formula  functional  smallest cross-interface atomic separation [Å]  interfacial dipole [eV]
film of Pt$_{3}$Te$_{4}$(0001) on MgCN$_{2}$(01$\bar{1}$2)  r²SCAN+rVV10  3.18  0.08
film of TbAs(100) on RuSi(100)  r²SCAN+rVV10  2.43  -0.67
film of Ti$_{2}$AlC(0001) on Zn$_{3}$P$_{2}$(101)  r²SCAN+rVV10  2.47  0.69
film of Nb$_{3}$B$_{2}$(100) on BaF$_{2}$(110)  r²SCAN+rVV10  2.06  1.78
film of NiSi$_{2}$(110) on Ca$_{2}$Nb$_{2}$O$_{7}$(110)  r²SCAN+rVV10  1.70  0.71
film of ScS(100) on RuAl$_{2}$(101)  r²SCAN+rVV10  2.74  -1.96
film of Ti$_{2}$AlC(0001) on MgRh$_{2}$O$_{4}$(111)  r²SCAN+rVV10  1.95  2.65
film of Mo$_{3}$B$_{2}$(100) on Rh$_{2}$S$_{3}$(100)  r²SCAN+rVV10  1.97  -0.45
film of MoP(10$\bar{1}$1) on GdGaO$_{3}$(100)  r²SCAN+rVV10  2.11  0.50
film of ScGe$_{2}$(010) on La$_{2}$Zr$_{2}$O$_{7}$(110)  r²SCAN+rVV10  1.99  1.06
film of RuAl(110) on LiAlSi(110)  r²SCAN+rVV10  2.46  1.07
film of HfH$_{2}$(101) on ThOSe(001)  r²SCAN+rVV10  2.71  -0.90
Pm-3m NbRh3(111) on R-3 ZnPdF6(01-12)  r²SCAN+rVV10  1.87  -2.61
film of PdCoO$_{2}$(01$\bar{1}$2) on InAs(110)  r²SCAN+rVV10  2.40  0.19
film of RuO$_{2}$(100) on CsPbCl$_{3}$(110)  r²SCAN+rVV10  2.25  0.52
film of Ni$_{3}$Ge(100) on Cu$_{2}$ZnSnS$_{4}$(001)  r²SCAN+rVV10  2.15  1.28